r²SCAN+U run on NiIrAsO6 (space group P-31c) finished: spin polarisation P(E_F) = 100 %
r2SCAN run on Y2PdGe6 (space group Amm2) finished: Y 4d partial density of states at the Fermi level per eV per Y atom = 0.33, Pd 4d partial density of states at the Fermi level per eV per Pd atom = 0.10, Ge 4s partial density of states at the Fermi level per eV per Ge atom = 0.027, Ge 4p partial density of states at the Fermi level per eV per Ge atom = 0.18